Simulation summary

* PtRu2GaAl2 (Cmmm): GGA-PBEsol calculated band-gap energy 0.0 eV
* AlCu, (10-10) thin film, approximately 7 Å thick, {211} in cubic notation, with nickel replacing the outermost copper: GGA-PBEsol near-Fermi-level density of states (DOS, window half-width ≈ 0.2 eV) 0.354 states/eV per atom